(0001)-oriented β-Si3N4 with surface concentrations of 6.0 × 10¹⁴ OH/cm² and 6.0 × 10¹⁴ NH/cm², C atom (in C12H33N4Zr; bonded to 3 H and N; C-N 1.44 Å; one of 3 alike) of reacted Zr(NEtMe)4 (turned into C12H33N4Zr (with H from the slab, on O)), coverage 0.67 per nm²
functional: r²SCAN on r²SCAN+rVV10 geometries
remark: the surface is metastable, as it has a lower form; other products may be lower
Bader charge on C in the ground state: 0.38 e
Bader charge of C with the core hole (hole charge included): -0.74 e
screening electrons gained by the adsorbate with the core hole (Bader count, which overstates charge transfer): 0.08
spread of the C 1s initial-state shifts across like atoms (highest minus lowest): 0.37 eV